crystal, system, functional, remark, minimum principal component of the elastic dipole tensor for q = 0 (positive = expansive) [eV], middle principal value of the elastic dipole tensor P_ij at q = 0 (positive = expands the crystal) [eV], maximum eigenvalue of the elastic dipole tensor P_ij for q = 0 (positive = expansive) [eV]
alpha-Al2O3, "Al-site Zn neighboring O-site F, ground-state configuration in each charge state", HSE06, not checked against measurements, 7.3, 10.2, 11.8